Simulation summary

| Formula | Space group | System | Functional | Remark | Result |
|---|---|---|---|---|---|
| Pb5CdSeTe5 | P3m1 | -1.6% biaxial strain in the (0001) plane | GLLB-SC | - | direction-averaged hole mass m$_h$ (harmonic mean) 0.214 m₀ |
| MgCu2-type PuAl$_2$ | - | - | DFT-LDA | not the ground state | atomic volume 18.5 Å³/atom |
| AgH4WNS4 | I-4 | - | r²SCAN+D3(BJ) | - | formation enthalpy -0.48 eV/atom |
| magnesium telluride | P4$_2$/mnm | -0.5% uniaxial strain along [100] | RS-DDH | - | strong-absorption edge at α = 10 × 10⁴ cm⁻¹ 4.350 eV; reflectance at 589 nm 15.26 %; real refractive index (589 nm) 2.282; 589 nm extinction coefficient 0.000; real refractive index (193 nm) 2.245; 193 nm extinction coefficient 2.152 |
| Pd5Pt | P-62m | - | HSE12s | - | calculated band-gap energy 0.00 eV |
| NbAg$_7$ | Fm-3m | - | r²SCAN | - | D$_{calc}$ 10.05 g/cm³; mean nearest-neighbor separation 2.915 angstrom; cell parameter a 8.244 angstrom; avg. NN distance at the Ag site (12 neighbors) 2.915 angstrom |
| SrRuCoO$_6$ | P-31m | - | GGA-PBEsol | - | magnetization M 0.20 μB/atom |
| Cs$_2$BaClI$_3$ | Immm | - | BEEF-vdW | - | electron band mass 0.40 m₀ |